{"compound": "O interstitial defect in a low-density amorphous InGaZnO4 network (4.75 g cm⁻³)", "system": "site forming a peroxide in charge state 0, one O bonded to Zn (2.01 Å) and In (2.25 Å), the other to Ga (1.90 Å) and In (2.27 Å)", "method": "HSE06 hybrid DFT", "remark": "a learned potential made the glass; not checked against measurements, and a related check on crystals missed; a single hole may be bound too weakly; one site in one model; includes a lasting rearrangement of the glass; a lower form of another sort isn't counted", "effective correlation energy U [eV]": -0.83}
{"compound": "aqueous [Mn(C3H4N2)(OH)(H2O)4]⁺", "system": "distorted octahedral, sextet, ligand bound by 1 ring N, protonated at ring N; ligand, in any protonation state: imidazole", "method": "ωB97M-V/SMD//B3LYP-D4 with no outer waters", "HOMO energy [eV]": -8.687, "LUMO energy (may be a diffuse state) [eV]": 0.509, "continuum solvation energy [kJ/mol]": -295.6, "dipole moment (about the center of mass) [D]": 6.90}
{"compound": "Si2Cl6 on fluorinated wurtzite ZnO(10-10), surface F density 11.9 × 10¹⁴ cm⁻²", "system": "undissociated, 0.75 molecules/nm²", "method": "r2SCAN+rVV10", "remark": "the surface is metastable, as it has a lower form; at best metastable, as a reacted form is lower in r2SCAN+rVV10", "shortest nonbonded distance from adsorbate Si to surface F [Å]": 2.74, "largest change in Si-Si bond length on adsorption [Å]": 0.037, "largest change in Si-Cl bond length on adsorption [Å]": 0.017}
{"compound": "gaseous TiCpBr⁻", "system": "quartet, anion of: bromo(cyclopentadienyl)titanium", "method": "r2SCAN-D4//ωB97X-D3(BJ)", "remark": "the doublet is spin-contaminated, so the true gap may differ much; a ground state's spin is unsure", "electronic energy of the doublet relative to the quartet [eV]": 0.33}
{"compound": "isolated neutral Cr–Mo diatomic system", "system": "lowest-energy state found, separate α and β spatial orbitals", "method": "scalar-relativistic r2SCAN", "remark": "spin-contaminated, so the true ground state's may differ", "net number of unpaired spins (0.5 Å apart)": 0.00, "net number of unpaired spins (1.2 Å apart)": 0.00, "net number of unpaired spins (1.3 Å apart)": 0.00, "net number of unpaired spins (1.4 Å apart)": 0.00, "net number of unpaired spins (1.5 Å apart)": 0.00, "net number of unpaired spins (1.6 Å apart)": 0.00}
{"compound": "wurtzite AlN containing 16.7 at.% yttrium relative to total cations", "system": "(0001) film, equibiaxial strain -2%, one SQS realization (Al40Y8N48), single polarization domain", "method": "DFT-LDA", "remark": "not checked against measurements", "elastic constant C11 [GPa]": 329, "elastic constant C12 [GPa]": 161, "elastic constant C13 [GPa]": 131, "elastic constant C33 [GPa]": 319, "elastic constant C44 [GPa]": 80}
{"compound": "α-cristobalite SiO2(101) with 4.9 F per nm²", "system": "band of the Si-F stretch of F bonded to Si (mixed with the motion of the slab's own bonds; 8 modes per cell), 1.6 nm² supercell", "method": "r2SCAN+rVV10", "remark": "such values missed their lab check in r2SCAN+rVV10", "harmonic wavenumber of the band's lowest mode [cm-1]": 949, "harmonic wavenumber of the band's highest mode [cm-1]": 991, "harmonic wavenumber (as seen by a field normal to the surface) [cm-1]": 990, "harmonic wavenumber (as seen by a field parallel to the surface) [cm-1]": 953}
{"compound": "Ru (ruthenium)", "space_group": "P6_3/mmc", "system": "tensile axis ∥ [10-11], all other σij = 0", "method": "r2SCAN meta-GGA", "transverse strain (perpendicular to the load and to [-12-10], at 1% tensile strain) [%]": -0.3, "transverse strain (perpendicular to the load and to [-12-10], at 2.5% tensile strain) [%]": -0.7, "transverse strain (perpendicular to the load and to [-12-10], at 5% tensile strain) [%]": -1.4, "transverse strain (perpendicular to the load and to [-12-10], at 7.5% tensile strain) [%]": -2.1, "transverse strain (perpendicular to the load and to [-12-10], at 8.8% tensile strain) [%]": -2.7, "transverse strain (perpendicular to the load and to [-12-10], at 10% tensile strain) [%]": -3.3}
{"compound": "P21/c monoclinic phase of Hf0.5Zr0.5O2 with B dopants at 12.5% of cation sites and charge-neutralizing O vacancies at 3.12% of sites", "system": "σ = 0, single SQS configuration, Hf14Zr14B4O62", "method": "DFT (PBEsol)", "remark": "not checked against measurements", "mean optical permittivity": 4.77}
{"compound": "Ti5Si3", "space_group": "P63/mcm", "system": "Ru migration by the vacancy mechanism, on Ti's site, paired with a vacancy of Ti", "method": "optB86b-vdW on r2SCAN geometries", "remark": "the same calculation in r2SCAN missed its lab check", "activation energy of diffusion at a fixed vacancy concentration [eV]": 2.81}
{"compound": "ordered Sc0.125Al0.875N", "space_group": "Cm", "system": "interstitial P atom, alloy with an ordered atomic arrangement", "method": "r2SCAN with HSE06 band edges", "remark": "a lower state may be missing; such peaks were too low in GaN", "emission peak if radiative (hole capture at charge -1) [eV]": 2.26}
{"compound": "cubic diamond (carbon)", "system": "substitutional Te dopant, +2 charge state, 1 × 10²⁰ defects per cm³, excluding phonon scattering by free carriers", "method": "HSE06 (partly with r2SCAN force constants) + T-matrix and Boltzmann transport", "remark": "the same calculation in r2SCAN missed its lab check on dopants that give free carriers; from a small supercell, whose images affect the defect strongly", "mean phonon-defect scattering rate from the mass change alone (4 THz) [ns⁻¹]": 7.1, "mean phonon-defect scattering rate from the mass change alone (6 THz) [ns⁻¹]": 140, "mean phonon-defect scattering rate from the mass change alone (8 THz) [ns⁻¹]": 890, "mean phonon-defect scattering rate from the mass change alone (12 THz) [ns⁻¹]": 100, "mean phonon-defect scattering rate from the mass change alone (16 THz) [ns⁻¹]": 60, "mean phonon-defect scattering rate from the mass change alone (24 THz) [ns⁻¹]": 75}
{"compound": "β-Si3N4(0001) terminated with 6.0 NH2 and 6.0 NH groups per nm²", "system": "reaction Ru(dmbd)(CO)3 → Ru(dmbd)(CO)2* + CO (neutral ligand's displacement; dmbd = 2,3-dimethylbutadiene), surface cell area 1.50 nm²", "method": "r2SCAN+rVV10", "zero-point correction to the activation barrier (from the adsorbed state) [eV]": -0.02, "zero-point correction to the transition-state energy (relative to the separated reactants) [eV]": -0.01, "zero-point correction to the adsorption energy before reaction [eV]": 0.00, "zero-point correction to the reaction energy (from the separated reactants to the separated products) [eV]": -0.05}
{"compound": "amorphous mixed oxide of indium, gallium and zinc in the atomic proportions 2:1:1", "system": "O atom (bonded to 3 In and 1 Ga at 1.87 to 2.53 Å), quenched structure 2, no defects", "method": "HSE06 on r2SCAN geometries", "remark": "such values missed their lab check; a learned potential made the glass", "quadrupole coupling C_Q of ¹⁷O [MHz]": 2.64}
{"compound": "SiC (silicon carbide)", "space_group": "P6_3mc", "system": "cleavage through a sheet of interstitial H in the (0001) plane, polytype 4H, H areal density 12.2 atoms/nm² (1 per primitive in-plane cell), uncharged cell, interlayer spacing 1.89 Å at the cut, Si and C terminations on opposite sides", "method": "PBEsol on rescaled r2SCAN geometries", "remark": "not checked against measurements; may depend on the slab's thickness; the guests by themselves already part the crystal", "change in the relaxed work of separation per H atom (its segregation energy from the crystal to the new surface, negative if it embrittles) [eV]": -3.73, "relative change in the relaxed work of separation (from the pure crystal's) [%]": -98.2, "relaxed work of separation (both faces together) [J/m²]": 0.135}
{"compound": "gas-phase addition of H2 to rhodium mono(acetylacetonate) producing RhH2(acac)", "system": "acac: acetylacetonate", "method": "transition-state theory with Eckart tunneling on PBE0-D3(BJ)//ωB97X-D3(BJ)", "remark": "the same calculation in ωB97M-V missed its lab check on rates; in ωB97M-V at 300 °C it's limited by collisions, so only an upper bound; a ground state's spin is unsure; a lower saddle may exist; needs a change of spin, so may be far slower; overstated, as the saddle lies below the reactants; may be far slower at low pressure", "log10 of the rate constant in cm³ molecule⁻¹ s⁻¹ (100 °C, singlet path, high-pressure limit)": -8.8, "log10 of the rate constant in cm³ molecule⁻¹ s⁻¹ (200 °C, singlet path, high-pressure limit)": -8.8, "log10 of the rate constant in cm³ molecule⁻¹ s⁻¹ (300 °C, singlet path, high-pressure limit)": -8.7, "log10 of the rate constant in cm³ molecule⁻¹ s⁻¹ (400 °C, singlet path, high-pressure limit)": -8.7}
{"compound": "substitutional point defect In_B in an unsupported h-BN monolayer", "method": "rev-vdW-DF2", "remark": "such values missed their lab check", "transition level above valence band (0/-1) [eV]": 2.31, "transition level relative to the vacuum level (0/-1) [eV]": -3.66}
{"compound": "wurtzite Al0.67Sc0.33N with Lu on 2.08% of the cation sites", "system": "stress-free, one quasi-random Al31Sc16LuN48 cell, uniform polarization reversal through the layered hexagonal structure", "method": "r2SCAN+rVV10", "remark": "this method missed its lab check; real films switch at far lower fields", "intrinsic coercive field from the path's steepest slope (forward) [MV/cm]": 12.1, "intrinsic coercive field from the path's steepest slope (backward) [MV/cm]": 12.3}
{"compound": "C11b MoSi2(110)/C11b MoSi2(110) interface containing 2.8 × 10¹⁴ O atoms/cm²", "system": "bottom-up layer sequence, 0° between close-packed rows", "method": "PBEsol + Landauer transport", "remark": "the same calculation in r2SCAN missed its lab check on sharp joins of pure metals; an idealized interface; sensitive to the cell, as the crystal has few channels", "specific resistance [fΩ m²]": 2.57, "mean electron reflection probability [%]": 23.7, "Landauer conductance per area [×10¹⁵ S/m²]": 0.09238}
{"compound": "Cu(111) (clean surface)", "system": "ordered monolayer of the thiol C8H18S (R-SH → RS* + ½ H2, R = octyl), molecular coverage 5.21 nm⁻², 2 per periodic cell", "method": "rev-vdW-DF2", "remark": "this kind of calculation missed its lab check; without the metal adatoms that real thiolates bind; such changes were mostly too negative", "change in work function on coating [eV]": -1.40}
{"compound": "gaseous [CoBr2]2", "method": "PBE0-D3(BJ)", "remark": "a ground state's spin is unsure", "dipole moment [D]": 0.01, "HOMO energy [eV]": -8.32, "calculated HOMO-LUMO gap [eV]": 4.80, "zero-point energy [kJ/mol]": 10.2, "standard entropy at 298 K [J/(mol K)]": 464, "harmonic wavenumber of the strongest infrared band [cm-1]": 337}
{"compound": "substitutional As on the Ni site 4.4 Å below the Ni-terminated δ-Ni2Si(100) surface", "system": "axes chosen so that b < a < c", "method": "rev-vdW-DF2", "remark": "this method missed its lab check on pure metals; the clean slab may be magnetic", "substitution energy (As taken from gaseous AsH3 minus 3/2 H2, Ni returned to ferromagnetic solid Ni) [eV]": 1.89}
{"compound": "Hf0.5Zr0.5O2 (Pbcn, SG 60) with titanium at 6.25% of cation sites", "system": "εxx = εyy = -2% referred to the polar phase's (001) plane, this phase's own lowest-energy orientation, one SQS realization, Hf15Zr15Ti2O64", "method": "r2SCAN meta-GGA", "remark": "not checked against measurements", "energy relative to the polar Pca21 film [meV per formula unit]": -10.0}
{"compound": "chlorinated monoclinic HfO2(-111), with 9.2 Cl per nm²", "system": "reaction Hf(NMe2)2* + Cl* + HNMe2(g) → Hf(NMe2)3* + HCl(g) at a top Hf atom (originally bonded to 4 O and 3 Cl), 1.31 nm² cell", "method": "RPBE//r2SCAN+rVV10", "remark": "not checked against measurements; includes the strain of a crowded layer; may include a rearrangement of the surface", "reaction energy of the ligand's uptake [eV]": 0.61}
{"compound": "a free-standing (111) film of 5 cation layers cut from polar orthorhombic (Pca21) Hf0.5Zr0.5O2", "system": "polar axis c, Hf and Zr in alternate planes, with 1 × (NH2⁻ added on the positive face and H⁺ added on the negative face) per 45 Å² cell", "method": "one-shot HSE06 on r2SCAN+rVV10 orbitals and geometries", "remark": "this method missed its lab check; sensitive to the arrangement of H; the k-mesh can miss a band edge", "ionisation energy (from the bulk band edge, polarization's positive face) [eV]": 7.38, "ionisation energy (from the bulk band edge, polarization's negative face) [eV]": 7.17}
{"compound": "C substituting for Si at the (011) twin boundary in C54 TiSi2", "system": "0.88 solute atoms per nm², with a the shortest axis and c the longest", "method": "DFT (PBEsol)", "remark": "not checked against measurements", "segregation energy from the same sort of site in bulk TiSi2 (negative if bound) (most stable site) [eV]": -0.78}
{"compound": "monoclinic gallium oxide", "system": "F-N pair (F_O–N_O), minimum-energy configuration at every charge state", "method": "DD-r2SCAN", "remark": "not checked against measurements", "relaxation volume (charge 0) [Å³]": 4.2, "slope of the formation energy with tensile biaxial strain in the (001) plane (charge 0) [meV/%]": -81, "slope of the formation energy with tensile strain under uniaxial stress along [100] (charge 0) [meV/%]": -24}
{"compound": "cyclo[C(CHCH2)CHCHCHCH]* → cyclo[C(CHCH2)CCHCHCH]* + H* on Si-terminated IrSi(011) (b < a < c)", "method": "RPBE//rev-vdW-DF2", "remark": "not checked against measurements", "reaction energy (each species adsorbed separately) [eV]": 0.15}
{"compound": "otherwise hydrogen-covered silicon (001)-(2×1) surface with SB steps in the rebonded configuration", "system": "reaction GeCl2(g) → GeCl2* (addition to dangling bonds; the Ge atom bridges the two sites) at the two atoms of the upper terrace's last dimer (bare Si and bare Si), surface cell area 4.73 nm²", "method": "r2SCAN+rVV10", "zero-point correction to the activation barrier (from the adsorbed state) [eV]": -0.01, "zero-point correction to the transition-state energy (relative to the separated reactants) [eV]": 0.01, "zero-point correction to the reaction energy (from the separated reactants to the product) [eV]": 0.04}
{"compound": "the aqueous cleavage of the Si-O bond of Si(OH)3-OGa(OH)2(H2O) (a cluster model of a silicate of Ga) by water (helped by H3PO4)", "system": "3 further explicit waters, etchant at 1 mol/L, associative path", "method": "ωB97M-V/C-PCM//B3LYP-D4", "remark": "this method missed its lab check; in ωB97M-V/SMD it lies below a neighboring minimum, so is no barrier from that side; includes the metal's uptake of water; the metal may hold too few waters; forms with a further bridge, which can be much lower, were left out", "Gibbs energy of the first transition state relative to the separated reactants (Si-O forms, 25 °C) [kJ/mol]": 49.8}
{"compound": "the aqueous conversion of [Fe(NH3)3(H2O)3]³⁺ (octahedral, sextet) to [Fe(NH3)3(H2O)4]³⁺ (capped octahedral, sextet)", "system": "balanced by liquid water", "method": "ωB97M-V/SMD//B3LYP-D4 with no outer waters", "remark": "not checked against measurements", "standard Gibbs energy change at 25 °C [kJ/mol]": 43.7}
{"compound": "cubic SiC (3C, F-43m) with 6.25% of the silicon atoms replaced by bismuth (3.0×10²¹ cm⁻³)", "system": "neutral dopants arranged periodically, fixed undoped r2SCAN cell, without spin-orbit interaction", "method": "r2SCAN meta-GGA", "remark": "not checked against measurements", "number of free electrons per dopant": 1}